Computed values

1. ZnSe (space group F-43m) doped with I to 1.4×10²¹ cm⁻³ (6.25% substitution of Se), periodic array of neutral dopants, at the undoped r2SCAN lattice, no spin-orbit coupling: TASK on r2SCAN geometries (remark: not checked against measurements) free-electron-to-donor ratio n/ND 1
2. amorphous In-Zn-O with In:Zn = 2:1, O atom (bonded to 4 In; to 3 In without the defect; 3.67 Å from the defect) at an O vacancy holding one H (charge -1; as H on metal; the missing O was bonded to 2 In and 2 Zn; nearest metals Zn at 2.1 Å, Zn at 2.2 Å, In at 2.5 Å, In at 2.5 Å and In at 3.2 Å): LAK on r2SCAN geometries (remark: such values missed their lab check; a learned potential made the glass; the structure isn't a minimum in HSE06; it may ionize in a larger cell; metals trap two of the electrons, and in HSE06 such forms are almost never as stable as charge +1; includes a lasting rearrangement of the glass) C_Q(¹⁷O) 2.65 MHz
3. O vacancy with 2 added H atoms near the amorphous La2O3/amorphous SiO2 interface, 1.6 Å into the amorphous SiO2 from interface 1: r2SCAN (remark: one site in one model; not checked against measurements) binding energy against dissociation into 2 free H atoms (positive = bound), with charge 0 conserved 5.12 eV, energy required to remove 2 H as free atoms, with EF at the CBM of amorphous La2O3 5.12 eV
4. gas-phase [Co(tmeda)Cl2] + OH ⟶ [Co(CH3N(CH3)CH2CHN(CH3)CH3)Cl2] + H2O, tmeda: tetramethylethylenediamine: PW6B95-D3(BJ)//ωB97X-D3(BJ) (remark: the same calculation in ωB97M-V missed its lab check on transition metals' reaction enthalpies; spin-contaminated) ΔHr(T = 298 K) -113.7 kJ mol⁻¹
5. C in-diffusion saddle point at the (100)-oriented W surface, 1.2 C atoms/nm², between its most stable site up to 2.15 Å deep and that 2.15 to 4.3 Å deep: rev-vdW-DF2 Δz of C from the topmost clean-surface atoms (positive outward) -4.55 angstrom, C–W NN distance 1.99 angstrom, Bader effective charge of C -1.36 e
6. rock-salt magnesium oxide, palladium incorporated on the magnesium sublattice, charge +1, spin 1/2, about D4h symmetry, nucleus: Mg with 6 O at 2.07 to 2.15 Å, 3.01 Å from the atom with the most spin, mean of 8 alike: HSE06 (remark: the isotropic part lacks core polarization) principal value of A(²⁵Mg) with the lowest magnitude 0.35 MHz, magnesium-25 hyperfine interaction along the principal axis of second-strongest coupling 0.66 MHz, ²⁵Mg principal hyperfine coupling constant of largest magnitude 0.74 MHz
7. Pca2_1 HfO2 (100) slab in vacuum (6 cation layers), polar axis c, 1×2 cell, bare, doped with 1 Ca for Hf and 1 O vacancy per 51 Å² cell, dopants in the outermost cation layer: r2SCAN+rVV10 (remark: this method missed its lab check; the doped film is only metastable; the doped film is only metastable with the dopants in the middle; includes a rearrangement of a face with the dopants in the middle) Ca segregation energy from the middle of the slab, negative values favourable -1.561 eV per Ca
8. loss of one H atom from adsorbed PH2 to the surface, forming PH* and H*, on Al-terminated NiAl(100): optB88-vdW//rev-vdW-DF2 (remark: the same calculation in rev-vdW-DF2 missed its lab check) reaction barrier measured from the adsorbed reactant 0.68 eV
9. cleavage of the Ti–O bond by aqueous HF2⁻ in the TiF3-OTi(OH)3 cluster model of TiO2, 3 further explicit waters, etchant at 1 mol/L, a second alternative to the lowest path found, a path on which the metal first binds the new group: ωB97M-V/SMD//B3LYP-D4 (remark: this method missed its lab check; the metal has fewer neighbors than in many solids, so may react far more easily than its film; the metal may hold too few waters; ωB97M-V's barriers on metals are below measured ones; forms with a further bridge, which can be much lower, were left out) ΔG‡(25 °C, largest rise from reactants or any earlier minimum) 75.5 kJ mol⁻¹
10. aq. reaction producing CH3COOH + SiH(OH)2(SiH3) from CH3C(O)OOH + SiH2(OH)(SiH3), undissociated molecules at 1 mol/L in pure water, no explicit solvent: LC-ωPBE-D3(BJ)/SMD//B3LYP-D4 (remark: checked against only a few measurements) ΔG at 25 °C -440.6 kJ mol⁻¹
11. (111)-oriented silicon with hydrogen surface termination outside the reaction site, band of the bend of SiH bonded to three Si (4 modes per cell) beside the reacting site before the step SiH2Cl2(g) → SiHCl2* + H* (at two neighbouring top atoms (bare Si and bare Si)), 1.2 nm² cell: rev-vdW-DF2 mean harmonic wavenumber weighted by IR intensity 603 1/cm
12. WC (tungsten carbide) [P-6m2, no. 187], fluorine interstitial defect, under 1 bar of F2, if no compound forms: PBEsol on rescaled r2SCAN geometries (remark: not checked against measurements) log₁₀ solubility of F (F/host atomic ratio) at 100 °C -42.9, log₁₀ solubility of F (F/host atomic ratio) at 400 °C -26.1, log₁₀ solubility of F (F/host atomic ratio) at 800 °C -18.3
13. gas-phase reaction Cr(CO)5(CNMe) → Cr(CO)5 + CNMe, CNMe: methyl isocyanide: ωB97M-V//PBE0-D3(BJ) (remark: this method missed its lab check) Gibbs free energy of reaction at 700 K and 1 bar 64 kJ mol⁻¹
14. monoclinic zirconia, copper incorporated on the zirconium sublattice, net spin 1 μB at charge -2 and 0 μB at charge -3: HISS (remark: such barriers missed their lab check, and real ones can be far lower) classical barrier to electron trapping by the defect in charge state -2, from configuration-coordinate curves 0.01 eV, nonradiative electron capture barrier in the Marcus approximation, charge state -2 before capture 0.01 eV
15. tetragonal P42/nmc Hf0.5Zr0.5O2 with Y and P substituting 6.25% and 6.25% of the cations, respectively, stress-free, one quasi-random Hf14Zr14Y2P2O64 cell: r2SCAN+rVV10 (remark: not checked against measurements; the tetragonal cell is distorted, and is tetragonal only on average) shortest cell edge in the pseudocubic setting 5.075 angstrom, second-longest pseudocubic lattice parameter 5.106 angstrom, maximum pseudocubic lattice parameter 5.190 angstrom
16. bare α-Al2O3(0001), ordered monolayer of the carboxylic acid C8H8O2 (R-COOH → RCOO* + H*, R = benzyl, H* on a surface anion), 5.11 molecules per nm², 2 per cell: optB88-vdW on rev-vdW-DF2 geometries (remark: not checked against measurements; includes a rearrangement of the surface) monolayer formation energy per molecule from the uncoated substrate and the vapor (negative values favorable) -2.92 eV
17. MgAl2O4 spinel [Fd-3m], Pb on Mg's site: DD-RSH-CAM nearest-neighbour Pb–O distance, charge state +2 1.99 angstrom, displacement of Pb from the lattice site in charge state +2 0.01 angstrom, nearest-neighbour Pb–O distance, charge state +1 2.09 angstrom, displacement of Pb from the lattice site in charge state +1 0.00 angstrom, nearest-neighbour Pb–O distance, charge state 0 2.19 angstrom, displacement of Pb from the lattice site in charge state 0 0.01 angstrom
18. amorphous In-Ga-O with In:Ga = 1:1, O atom (bonded to 2 In and 2 Ga at 1.90 to 2.34 Å), defect-free, quenched sample 6: HSE06 on r2SCAN geometries (remark: such values missed their lab check; a learned potential made the glass) C_Q(¹⁷O) 4.67 MHz
19. a-InGaZnO (In:Ga:Zn = 1:4:1), O atom (bonded to 3 Ga; 2.85 Å from the defect) at an O vacancy holding one H (charge +1; as H on metal; the missing O was bonded to 1 In and 3 Ga; nearest metals Ga at 1.9 Å, Ga at 2.1 Å, Ga at 2.5 Å, In at 2.5 Å and Ga at 3.2 Å): LAK on r2SCAN geometries (remark: such values missed their lab check; a learned potential made the glass) C_Q(¹⁷O) 4.35 MHz
20. gaseous Pd(NH2)(hfac), name: amido(hexafluoroacetylacetonato)palladium: ωB97M-V//ωB97X-D3(BJ) triplet energy relative to the singlet (without ZPE) 0.35 eV
21. Ge(100)(2×1) with two I atoms per dimer (one on each Ge), etch step (*Ge)2(*GeI)GeI + F2(g) → (*Ge)2GeIF + *GeIF (F2 breaking the Ge-Ge dimer bond), 1.28 nm² cell: HSE06-D3(BJ)//r2SCAN+rVV10 (remark: not checked against measurements) reaction energy from separated reactants to product -4.84 eV, reaction energy from separated reactants to product at the most favorable site found -5.04 eV
22. TiN(111) with NH adsorbed at 100% of the lattice positions that the next N atoms would occupy, C atom (in C2H5Zn; bonded to 3 H and C) of the adsorbed product of the step N-H* + ZnEt2 → N-ZnEt* + C2H6, coverage 1.08 per nm²: r2SCAN on r2SCAN+rVV10 geometries (remark: an idealized termination; the product may have lower forms) Q_Bader of C (ground state) 0.03 e
23. Ta2C (tantalum hemicarbide) [P-3m1, no. 164], nitrogen interstitial defect, under 1 bar each of NH3 and H2, if no compound forms: r2SCAN+rVV10 on rescaled r2SCAN geometries (remark: not checked against measurements; beyond the dilute limit, so only a formal value) log₁₀ solubility of N (N/host atomic ratio) at 100 °C 9.5, log₁₀ solubility of N (N/host atomic ratio) at 400 °C 5.6, log₁₀ solubility of N (N/host atomic ratio) at 800 °C 4.0
24. gaseous PCl, name: phosphorus monochloride: G0W0@ωB97X-D3(BJ)//ωB97X-D3(BJ) (remark: not checked against measurements) IE of occupied level 1, numbered from the top with degenerate levels merged 9.5 eV, IE of occupied level 2, numbered from the top with degenerate levels merged 12.8 eV, IE of occupied level 3, numbered from the top with degenerate levels merged 12.8 eV, IE of occupied level 4, numbered from the top with degenerate levels merged 13.6 eV, IE of occupied level 5, numbered from the top with degenerate levels merged 17.9 eV, IE of occupied level 6, numbered from the top with degenerate levels merged 19.4 eV